DFT results

amorphous gallium-zinc oxide (1:5 Ga:Zn), O atom (bonded to 1 Ga and 2 Zn; 3.21 Å from the defect) at interstitial H (charge -1; as H on metal; nearest metals Zn at 1.7 Å, Zn at 1.8 Å, Zn at 2.6 Å, Zn at 3.3 Å and Zn at 3.3 Å) by HSE06 on r2SCAN geometries (remark: such values missed their lab check; a learned potential made the glass; usually not the lowest form at this charge) => quadrupole coupling C_Q of ¹⁷O 4.77 MHz
amorphous InGaZnO4 (cooled at 3 K/ps), O atom (bonded to 1 In, 1 Ga and 1 Zn at 1.82 to 2.06 Å), defect-free, quenched sample 2 by r2SCAN with semicore states (remark: such values missed their lab check; a learned potential made the glass) => quadrupole coupling C_Q of ¹⁷O 3.69 MHz